Calculated properties

formula	symmetry	theory	absorption of a small sphere in water (400 to 700 nm) [μm²/μm³]	absorption of a small sphere in water (700 to 1350 nm) [μm²/μm³]
LaYNi₂Si₂	#164	DFT-r2SCAN	28	5.0